Simulation summary

[GAM] vanadia (V2O5) in P-1, triclinic, Re replacing vanadium (Re_{V}) (5-fold site), 1 in 8 (remark: doubtful: it includes the strain energy of another functional's geometry): energy of substitution = 2.73 eV
[PET-OMat-S (machine-learned potential)] intermetallic Mn2CoGa in F-43m, cubic, Pt replacing Co (Pt_{Co}), 1 in 8: energy of substitution = -0.46 eV
[PBEsol+D3(BJ)] AgCuHgGeS4 in I-4, tetragonal, As replacing S (As_{S}), 1 in 16 (remark: doubtful: it includes the strain energy of another functional's geometry): energy of substitution = 1.53 eV
[BEEF-vdW] IrGa2 in P-62m, Sn substituting for Ga (12-fold site), 1 in 18 (remark: doubtful: it includes the strain energy of another functional's geometry): energy of substitution = 0.82 eV
[PBEsol] intermetallic Nb3Mo5 in Im-3m, cubic, Zr replacing Nb (Zr_{Nb}), 1 in 12: energy of substitution = 0.31 eV
[SevenNet-l3i5 (machine-learned potential)] C2A (Ca2Al2O5) in Ima2, orthorhombic, Sb replacing Ca (Sb_{Ca}), 1 in 8: energy of substitution = 6.17 eV
[PBEsol] rhombohedral barium titanium oxide in R3m, rhombohedral, H replacing O (H_{O}), 1 in 21: energy of substitution = 3.92 eV
[PET-OMat-S (machine-learned potential)] tricobalt nitride (Co3N) in P6322, hexagonal, Al replacing Co (Al_{Co}), 1 in 18: energy of substitution = -0.95 eV
[WC] FePd6In in P4/mmm, Tl substituting for In, 1 in 4 (remark: doubtful: it includes the strain energy of another functional's geometry): energy of substitution = 1.01 eV
[r2SCAN] U2Co2In in P4/mbm, La substituting for U, 1 in 12: energy of substitution = -0.46 eV
[PBEsol] ScAlO3 perovskite in Pnma, Mn substituting for Sc, 1 in 8 (remark: doubtful: the cell isn't fully relaxed): energy of substitution = 5.81 eV
[r2SCAN+SOC] intermetallic Sc4Ru3In in P4/mmm, tetragonal, Ti replacing Sc (Ti_{Sc}), 1 in 16 (remark: doubtful: it includes the strain energy of another functional's geometry): energy of substitution = 0.00 eV
[HSE06] intermetallic TiTaCo2Al4 in Pmm2, orthorhombic, Mo replacing Ta (Mo_{Ta}), 1 in 4: energy of substitution = -0.14 eV
[r2SCAN] Ba4Rh2Ag in I-42d, Au substituting for Ag, 1 in 4: energy of substitution = -1.14 eV
[HSE06] A15 wolfram, substitutional Ca dopant (Ca_{W}) (12-fold site), 1 in 32: energy of substitution = 5.69 eV
[PBEsol] Ge8SiC in Imm2, As substituting for Si, 1 in 5: energy of substitution = 0.23 eV
[MS0] magnesium zinc telluride MgZn2Te3 in Cc, monoclinic, I replacing Te (I_{Te}) (site 3 of 3), 1 in 18 (remark: doubtful: it includes the strain energy of another functional's geometry): energy of substitution = 1.59 eV
[HSE06] Co3B2O6 in Pnnm, orthorhombic, Fe replacing Co (Fe_{Co}) (site 1 of 2), 1 in 12 (remark: not the ground state): energy of substitution = 0.04 eV
[r2SCAN] cesium silver fluoride CsAg3F6 in P1, triclinic, Hg replacing Ag (Hg_{Ag}) (site 1 of 3), 1 in 9 (remark: doubtful: the cells may be in different spin or electronic states, so their differences needn't come from the stated change): energy of substitution = -0.71 eV
[r2SCAN+rVV10] rhenium dioxytrifluoride (ReO2F3) in P21/c, monoclinic, Cl replacing O (Cl_{O}) (site 2 of 2), 1 in 16: energy of substitution = 1.47 eV
[PBEsol] Ba3Si2As4 in C2/c, monoclinic, P replacing As (P_{As}) (next to 2 Si), 1 in 16: energy of substitution = -0.10 eV
[r2SCAN] ZnGaNO in Pca21, orthorhombic, As replacing N (As_{N}), 1 in 8: energy of substitution = 2.38 eV
[PBEsol] intermetallic CrCoPt2 in P4/mmm, tetragonal, Ir replacing Co (Ir_{Co}), 1 in 8 (remark: doubtful: the cell isn't fully relaxed): energy of substitution = 0.11 eV
[MS0] TiSi4C5 in Imm2, orthorhombic, Ge replacing C (Ge_{C}) (next to 4 Si), 1 in 25 (remark: doubtful: it includes the strain energy of another functional's geometry): energy of substitution = 3.13 eV
[HSE06] intermetallic Ca2MgAu3Al4 in C222, orthorhombic, Sn replacing Al (Sn_{Al}) (site 3 of 3), 1 in 12: energy of substitution = -0.24 eV
[r2SCAN+D4] In3Ga2As2Sb3 in F222, Cd substituting for In (next to 4 As), 1 in 9: energy of substitution = 0.77 eV
[HSE06] cadmium mercury telluride CdHg2Te3 in Pm, monoclinic, Zn replacing Cd (Zn_{Cd}) (site 1 of 2), 1 in 4: energy of substitution = 0.03 eV
[r2SCAN] In2Ga4P5As in P3m1, trigonal, Cd replacing Ga (Cd_{Ga}) (site 2 of 4), 1 in 16: energy of substitution = 1.33 eV
[SevenNet-l3i5+D3(BJ) (machine-learned potential)] beta-GaSe in P63/mmc, Nb substituting for Se, 1 in 16: energy of substitution = 3.62 eV
[MACE-MPA-0 (machine-learned potential)] magnesium rhodium arsenide Mg4Rh7As6 in Im-3m, cubic, Cu replacing Mg (Cu_{Mg}), 1 in 8: energy of substitution = 1.78 eV
[r2SCAN] Ti2AlSn in P4/mmm, Hf substituting for Ti, 1 in 16: energy of substitution = 0.18 eV
[PBEsol] indium gallium phosphide In3Ga5P8 in Fmm2, orthorhombic, Ge replacing Ga (Ge_{Ga}) (site 1 of 4), 1 in 10: energy of substitution = 1.46 eV